Calculated properties

rhombohedral barium strontium manganese oxide (Ba2SrMn2O8) [No. 166] / HSE06 / average volume per atom 15 Å³/atom